formula & symmetry & case & method & work function [eV] & experiment \\
\hline
Sr & Im-3m & (001) slab, t_film = 16.3 Å & GGA-PBEsol & 2.52 & Sr (Fm-3m): work function = 2.74 eV (approximate, photoelectric threshold) \\